Calculated properties

When Ni2Cu3 intermetallic (space group No. 12) (-2% uniaxial strain parallel to [100]) is calculated with PBEsol, the elastic strain energy is 3.836 meV/atom and the applied uniaxial stress (σ > 0 for tension) is -5.592 GPa.